Calculated properties

GaP(110), d_slab = 3.8 Å; PBE; conduction band minimum below the vacuum level: 3.58 eV; vs experiment: electron affinity = 3.45 eV (single crystal, (110) face, cleaved surface, approximate preliminary value, photoemission)
NbN(110) in I41md, d_slab = 7.2 Å; PBE; conduction band minimum below the vacuum level: 2.69 eV
β-TaNO in P21/c, (001) surface, 7.7 Å film; PBE0@PBE; conduction band minimum below the vacuum level: 4.05 eV
NaZnSb(100) in P4/nmm, d_slab = 11.0 Å; RPBE; conduction band minimum below the vacuum level: 3.06 eV
GeSiO4(110) in C2221, d_slab = 15.0 Å; vdW-DF-cx; conduction band minimum below the vacuum level: 3.88 eV
Ge2N2O(010) in Cmc21, d_slab = 11.7 Å; PBEsol; conduction band minimum below the vacuum level: 4.89 eV
GeSi2(001) in C2/m, d_slab = 19.2 Å, hydrogen termination; vdW-DF-cx; conduction band minimum below the vacuum level: 3.71 eV
GdFeO3-type BaZrS3(100), d_slab = 14.2 Å; PBEsol; conduction band minimum below the vacuum level: 4.80 eV
PbSnOF2(100) in Pmmn, d_slab = 15.9 Å; PBEsol; conduction band minimum below the vacuum level: 3.56 eV
MgGeBr6 in R3, sheet, 1-layer; LDA; conduction band minimum below the vacuum level: 5.82 eV
InGaP2(11-20) in P3m1, d_slab = 8.0 Å; PBE+D3; conduction band minimum below the vacuum level: 3.73 eV
Bi3SbTe3Se3, sheet; LDA; conduction band minimum below the vacuum level: 4.98 eV
Li3As(110) in Fm-3m, d_slab = 19.5 Å; PBE+D3(BJ); conduction band minimum below the vacuum level: 2.75 eV
HfZrS4 in C2/m, sheet, 1-layer; LDA; conduction band minimum below the vacuum level: 5.55 eV
cubic CdS(110) in F-43m, d_slab = 18.8 Å; PBE; conduction band minimum below the vacuum level: 4.66 eV; vs experiment: CdS (P63mc): electron affinity = 4.5 eV (n-type)
SiGe(001) in Pmma, d_slab = 22.4 Å, hydrogen termination; SCAN; conduction band minimum below the vacuum level: 3.81 eV